First-principles data

tantalum nitride (I4₁md), T = 300 K
functional: DFT-r2SCAN
median group speed of heat-carrying modes in the direction of poorest heat conduction: 2.0 km/s
median relaxation time of heat-carrying phonons along the lowest-κ direction: 170 ps

perovskite LiNiH₃
functional: DFT-r2SCAN
phonon cutoff energy: 230 meV

AlVMoO₆ (P4₂nm)
functional: r²SCAN+U
rms vibrational amplitude of oxygen in the c direction at 298 K: 0.064 Å
root-mean-square displacement of oxygen perpendicular to the c axis at 298 K: 0.068 Å

BaCaGa4O8 (Imm2), at 300 K
functional: DFT-r2SCAN
frequency at 50% cumulative lattice thermal conductivity for 100 nm grains: 60 cm-1
frequency at 90% cumulative lattice thermal conductivity for 100 nm grains: 249 cm-1

BaCa₂PdO₅ (Immm), conduction-band electrons
functional: HSE06 + SOC
highest power factor normalised by the relaxation time at 300 K: 28 ×10¹⁰ W/(m K² s)
highest power factor normalised by the relaxation time at 600 K: 61 ×10¹⁰ W/(m K² s)
highest power factor normalised by the relaxation time at 900 K: 86 ×10¹⁰ W/(m K² s)

Ru7B3 (P63mc)
functional: DFT-r2SCAN
average self-force constant of Ru: 211 N/m
average self-force constant of B: 166 N/m

Ba₅Au₂O₈ (I4/mmm)
functional: r²SCAN + SOC
undoped a-axis Seebeck coefficient at 900 K: -722 μV/K
Seebeck tensor component Scc at 900 K without doping: -259 μV/K

SnBS₃ (P2₁/c)
functional: r²SCAN+rVV10 and r²SCAN
vibrational frequency with the highest IR intensity: 697 cm-1
intensity of the strongest infrared line: 499 km/mol
total integrated IR intensity: 1851 km/mol
largest ωLO among the polar modes: 724 cm-1